Calculated properties

When magnesium replacing one titanium atom 4.2 Å below the silicon-terminated (021) face of C49-TiSi₂ (a < c < b axis convention) is calculated with rev-vdW-DF2 (remark: this method missed its lab check on pure metals; the real surface would probably be partly covered by its own adatoms), the substitution energy (Mg taken from solid Mg, Ti returned to solid Ti) is 2.91 eV and the segregation energy (from the like site 4.5 Å deep, negative if this site is favored) is 0.07 eV.
We ran r2SCAN+rVV10 on rescaled rev-vdW-DF2 geometries on substitutional Pd at a lattice site 3.9 Å below the stepped Ru(101̄5) surface (remark: the same calculation in rev-vdW-DF2 missed its lab check on pure metals) and found that its substitution energy (Pd taken from solid Pd, Ru returned to solid Ru) is 0.52 eV.